* rhombohedral PbSnSb$_{2}$ in R3m, rhombohedral, under 1 GPa pressure: PBE+D3(BJ) unit-cell edge length a 4.377 angstrom, c 27.92 angstrom, theoretical density 6.124 g/cm3, mean NN distance 2.845 angstrom, shortest Pb–neighbor distance in the first coordination shell 2.948 angstrom, longest Pb–neighbour distance in the first coordination sphere 2.948 angstrom
* trigonal Sn$_{4}$SeTe$_{7}$ in P3m1, trigonal, fixed W$_{4}$SeTe$_{7}$ cell: LDA N(E) within ~0.4 eV of E$_{F}$ 0.628 states/eV per atom
* rhombohedral H$_{2}$ZrTeO$_{6}$ in R$\bar{3}$, rhombohedral: MACE-MPA-0 (machine-learned potential) min. optical phonon freq. at Γ (imag. as negative) -1358 1/cm
* rhombohedral Ta$_{5}$Al$_{2}$C$_{3}$ in R$\bar{3}$m, rhombohedral, under 8 GPa pressure: SevenNet-l3i5 (machine-learned potential) volume 13.3 Å³ per atom
* orthorhombic LiFeF$_{3}$ in Cmc2$_{1}$, orthorhombic, -1.2% (001) biaxial strain: LDA maximum local spin moment 3.535 μB, energy relative to the unstrained structure 1.681 meV/atom, mean in-plane normal stress in the tension-positive convention -1.738 GPa
* orthorhombic GeSi$_{7}$ in Amm2, orthorhombic: r2SCAN calculated E$_{g}$^dir 0.843 eV
* monoclinic cadmium metastannate in C2/m, monoclinic, +1% (010) biaxial strain: PBEsol unit-cell edge length a 14.07 angstrom, cell parameter along the b axis 3.269 angstrom, c 6.380 angstrom, theoretical density 6.548 g/cm3, mean NN distance 2.057 angstrom, shortest Sn–neighbor distance in the first coordination shell 1.974 angstrom; vs observed: unstrained CdSnO3 (perovskite type, Pnma): density 7.615 g/cm³ (X-ray cell volume)
* VNiCu in Imm2, -3% uniaxial strain along [001]: PET-OMat-S (machine-learned potential) energy relative to the unstrained structure 8.354 meV/atom, uniaxial stress (+ tensile, − compressive) -8.209 GPa
* orthorhombic Tl$_{2}$ClI in Amm2, orthorhombic: PBE calculated E$_{g}$^dir 1.719 eV
* orthorhombic Fe$_{3}$CoPd$_{3}$ in Imm2, orthorhombic, fixed Fe$_{3}$CoNi$_{3}$ cell: PBEsol mean NN distance 2.428 angstrom, ⟨d⟩ from the Pd site to its 12 NNs 2.496 angstrom
* NiAs-type nickel monosulfide, +1.2% (0001) biaxial strain: LDA N(E) within ~0.2 eV of E$_{F}$ 0.620 states/eV per atom, average band velocity magnitude at E$_{F}$ 3.692 10⁵ m/s, energy relative to the unstrained structure 2.905 meV/atom, mean in-plane normal stress in the tension-positive convention 3.033 GPa
* cubic sodium germanide in Fd$\bar{3}$m, cubic: PW91 (remark: doubtful: it includes the strain energy of another functional's geometry) formation energy from the elements 0.03 eV per atom